First-principles data

## gas-phase dissociative electron attachment e⁻ + IrCp(CO) → Ir(CO)⁻ + Cp
ωB97M-V//ωB97X-D3(BJ) results
remark: not checked against measurements; a ground state's spin is unsure
thermodynamic threshold (T = 0 K): 2.28 eV

## the gas-phase dissociative electron attachment e⁻ + SnHF2 → SnF2 + H⁻
B2GP-PLYP-D3(BJ)//ωB97X-D3(BJ) results
remark: not checked against measurements
thermodynamic threshold (T = 0 K): 0.17 eV